Within PBEsol, the band of the rock of CH3 bonded to Si (mixed with the antisymmetric Si-C stretch of CH3 bonded to Si; the 2nd highest in wavenumber of 3 such; 2 modes per cell) at the reacting site before the step O-SiMe3* + ZrCl4 → O-ZrCl3* + SiMe3Cl (earlier: SiMe3(NMe2) binds at O-H and loses NMe2 as HNMe2) on α-cristobalite SiO2(101) surface with 4.9 single silanol groups per nm² (slab model with a cell area of 1.6 nm²) (remark: not checked against measurements) is found to have a surface-normal component of the infrared intensity per cell of 0.2 km/mol.